| compound | case | theory | remark | result |
|---|---|---|---|---|
| MFM capacitor at V = 0 (film: Pca21 Hf0.5Zr0.5O2 (001), both electrodes: TiN (111) with Ti termination) | 8 cation planes thick, ordered alloy, rock-salt TiN strained to fit the film, abrupt single-domain model, polarization counted from cubic fluorite, with 1/2 O removed for each outermost cation at its top interface, polarized away from the top interface, at the interface that the polarization points away from | r2SCAN+rVV10 | not checked against measurements; the film became distorted at an interface | areal density of O(film)–Ti(electrode) contacts 11.4 per nm²; shortest distance from a film oxygen atom to an electrode titanium atom 2.09 angstrom; average contact length d_avg from oxygen in the film to titanium in the electrode 2.12 angstrom; areal density of Zr(film)–Ti(electrode) contacts 13.9 per nm²; shortest distance from a film zirconium atom to an electrode titanium atom 2.91 angstrom; average contact length d_avg from zirconium in the film to titanium in the electrode 3.39 angstrom |
| a shorted capacitor of tetragonal (P4mm) BaTiO3 (001) between TiN(001) electrodes | 17 cation planes thick, ending in TiO2, rock-salt TiN strained to fit the film, abrupt single-domain model, at the interface that the polarization points away from | r2SCAN+rVV10 | not checked against measurements; the electrode is strained by up to 6.1% | areal density of O(film)–Ti(electrode) contacts 12.7 per nm²; shortest distance from a film oxygen atom to an electrode titanium atom 2.03 angstrom; average contact length d_avg from oxygen in the film to titanium in the electrode 2.03 angstrom; areal density of Ti(film)–N(electrode) contacts 6.4 per nm²; shortest distance from a film titanium atom to an electrode nitrogen atom 2.15 angstrom; average contact length d_avg from titanium in the film to nitrogen in the electrode 2.15 angstrom |